Calculated properties

According to ωB97X-D3(BJ), the transition state of the gas-phase protolysis Sn(CH3O)2(CH3)2 + CH3OH → Sn(CH3O)3(CH3) + CH4 (singlet path) has a r(H–C) for the bond being formed of 1.45 Å and a H–C Mayer bond order (forming bond) of 0.44.

According to r2SCAN+rVV10, an antipolar o-Hf₀.₅Zr₀.₅O₂ (100) film (Pbca, freestanding, 6 cation layers thick) (indexed on a 10.0 × 5.2 × 5.1 Å cell, Hf and Zr in alternate planes, with 1 × (O replaced by 2 Cl) on each face per 27 Å² cell) (remark: not checked against measurements) has a mean cation–Cl bond length for 2-coordinate Cl at the surface of 2.61 Å, a Bader partial charge averaged over surface chlorine atoms bridging 2 cations of -0.64 e, a mean cation–O bond length for 2-coordinate O at the surface of 1.91 Å, a Bader partial charge averaged over surface oxygen atoms bridging 2 cations of -1.15 e, a mean cation–O bond length for 4-coordinate O at the surface of 2.18 Å and a Bader partial charge averaged over surface oxygen atoms bridging 4 cations of -1.36 e.

At the RPBE level, Ga diffusing along the Cu(111)/TiN(111) CSL interface (N termination) (matched at 4:3 surface cells, rotated by 30°, TiN strained by -2.4% and -2.4%) (remark: the same calculation in r2SCAN missed its lab check; an idealized interface) shows a diffusion activation energy along [1̄01], including any defect formation of 0.56 eV, a diffusion activation energy along [12̄1], including any defect formation of 0.56 eV, a change in diffusion activation energy from bulk to boundary (direction of lowest activation energy) of -1.06 eV and an activation energy in the easiest direction minus the bulk value, plus the segregation energy of -1.06 eV.

At the HSE06 level, the Ga(Al)–Zr(Al) pair in wurtzite AlN in P6₃mc (charge 0, spin 1/2, about Cs symmetry, nucleus: Al with 4 N at 1.87 to 1.92 Å, 3.0 Å from the atom with the most spin) shows an e²qQ/h of ²⁷Al of -2.68 MHz, an asymmetry of the EFG tensor of 0.48, an integrated spin magnetization in the atom's Voronoi volume of 0.013 electrons, a site-projected net spin of s character (PAW sphere) of 0.003 electrons and an atomic d spin population ρd (PAW sphere) of 0.005 electrons.

According to BEEF-vdW on rev-vdW-DF2 geometries, an ordered monolayer of the thiol C7H8S (R-SH → RS* + ½ H2, R = benzyl) on bare (111)-oriented platinum surface (remark: not checked against measurements; a small difference, which magnifies errors) has a grafting energy per additional molecule between grafting densities of 3.75 and 4.28 nm⁻² (negative = favourable) of -0.2 eV and a grafting energy per additional molecule between grafting densities of 4.28 and 5.00 nm⁻² (negative = favourable) of -1.0 eV.

At the RPBE ΔSCF on r2SCAN+rVV10 geometries level, a C atom (in CH3; bonded to 3 H, and to Cu of the surface) of the adsorbed product of the step AlMe* → Al* + Me* (earlier: AlMe3 monomer dissociates at its bond to Me, then the fragment gives Me to the face) on bare (111)-oriented copper surface (coverage 1.14 per nm²) (remark: its lab check passed, but had no case like this; the product may have lower forms) shows a C 1s binding energy (referenced to the Fermi level, calibrated to one measured line) of 282.67 eV.

At the r2SCAN level, F on O's site next to Hf on Al's site in theta-Al2O3 in C2/m (in its lowest form at each charge) (remark: the supercell may bias an open shell's anisotropy; not checked against measurements) shows a P_min (q = -1, EF at VBM), lowest principal value of the elastic dipole tensor Pij (P > 0 for expansion) of 15.9 eV, a P2 (principal elastic dipole components ordered P1 ≤ P2 ≤ P3, positive = expansive), q = -1, EF = E_VBM of 20.5 eV and a largest eigenvalue of the defect force-dipole tensor at charge -1, with the Fermi level at the valence band edge (positive when the defect expands the lattice) of 21.5 eV.

At the rev-vdW-DF2 level, PH2 adsorbed on Mo/Si-terminated tetragonal MoSi2(110) shows a minimum adsorbate–surface P–Si distance of 2.27 Å, a minimum adsorbate–surface P–Mo distance of 2.46 Å and a phosphorus–hydrogen bond length in the adsorbate of 1.43 Å.

At the r2SCAN on r2SCAN+rVV10 geometries level, a Mo atom (bonded to 2 O and 2 Cl, and to O of the surface) of intact adsorbed MoO2Cl2 on aminated (001) surface of monoclinic HfO₂ with 3.8 bridging NH₂ and 3.8 bridging OH groups per nm² (coverage 0.95 per nm²) (remark: the surface is metastable, as it has a lower form; less sure, as electrons probably drifted into a level that the hole pulls down) shows a Mo Bader charge (core-hole state, incl. hole charge) of 2.24 e and a core-hole-induced increase in the adsorbate's Bader electron count (overestimates CT) of 0.42.

According to transition-state theory with Eckart tunneling on ωB97M-V//ωB97X-D3(BJ), the gas-phase conversion of In(CH₃)₃ to In(CH₃)₂(OOH) via protonolysis by H₂O₂ with release of CH₄ (remark: this method missed its lab check on rates) has a log10 k_HPL at 100 °C (k in cm³/molecule/s) of -18.2, a log10 k_HPL at 200 °C (k in cm³/molecule/s) of -17.3, a log10 k_HPL at 300 °C (k in cm³/molecule/s) of -16.7 and a log10 k_HPL at 400 °C (k in cm³/molecule/s) of -16.3.

According to LAK on r2SCAN geometries, the 4H polytype of SiC (P6₃mc) with beryllium substituted for 2.78% of its carbon atoms (1.3×10²¹ dopants per cm³) (periodic array of neutral dopants, site beside 4 Si (quasi-cubic), at the undoped r2SCAN lattice, site symmetry 3m, no spin-orbit coupling) (remark: not checked against measurements; another form is close in energy, and other methods may prefer it; the valence band edge is ill-defined) has a calculated first moment of the majority-spin Be p-derived in-gap band, measured from the VBM of 0.60 eV, a calculated bottom of the majority-spin Be p level in the gap above the valence band edge of 0.12 eV, a calculated E_top of the majority-spin Be p gap level − E_VBM of 0.76 eV, an electron occupancy of the spin-up (majority) Be p level in the gap of 100 % and a share on Be of the majority-spin Be p level in the gap of 28 %.

According to rev-vdW-DF2, an ordered monolayer of the amine C10H6F17N (R-NH2 → RNH2*, R = 1H,1H,2H,2H-perfluorodecyl) on bare WC(0001), ending in W (2.73 molecules per nm², 1 per cell) (remark: this kind of calculation missed its lab check; such tilts were far too large) has an angle between the chain axis and the surface normal of 50 degrees.

At the level of a mean-field microkinetic model on rev-vdW-DF2 (worse than guessing on published processes), thermal ALD of Ir on Ir(111) using Ir(acac)(CO)₂ and HCHO (doses: 10 Pa for 2 s then 100 Pa for 10 s, with 5 s purges, acac: acetylacetonate) (remark: this model missed its lab check; the model has no sink for the precursor's carbon, so any that stays limits growth; self-limited growth, with solid C favoured) shows a net Ir atom uptake per ALD cycle at 300 °C of 2.8 atoms/nm².

At the transition-state theory on RPBE//r2SCAN+rVV10 level, the ligand transfer F* + SiCl2(CH3)2 → Cl* + SiFCl(CH3)2, which hands Cl to a top Al atom (originally bonded to 5 F) on alpha-AlF₃(112̄0) (1.39 nm² cell) (remark: r2SCAN+rVV10 missed its lab check on barriers) shows a lg(r/s⁻¹) per free surface site at 150 °C, starting from the gas at a pressure of 1 Torr of -10.2, a lg(r/s⁻¹) per free surface site at 250 °C, starting from the gas at a pressure of 1 Torr of -8.4 and a lg(r/s⁻¹) per free surface site at 350 °C, starting from the gas at a pressure of 1 Torr of -7.2.

At the PBEsol + Kubo-Greenwood level, W₆₀Si₁₅C₂₅ in amorphous form (melt-quenched, atoms at rest) (remark: the same calculation in r2SCAN missed its lab check on glasses; a learned potential made the glass) shows an electrical resistivity in the T → 0 limit of 161 μΩ·cm.

According to HSE06 on r2SCAN geometries, an O atom (bonded to 2 Ga and 1 Zn; 3.68 Å from the defect) at an O vacancy (charge 0; the missing O was bonded to 1 In, 1 Ga and 1 Zn; nearest metals Ga at 1.6 Å, Zn at 1.8 Å, In at 2.5 Å, Zn at 3.2 Å and Ga at 3.3 Å) in amorphous In-Ga-Zn oxide (In:Ga:Zn = 1:2:1) (remark: such values missed their lab check; a learned potential made the glass) has a ¹⁷O QCC (C_Q) of 5.87 MHz.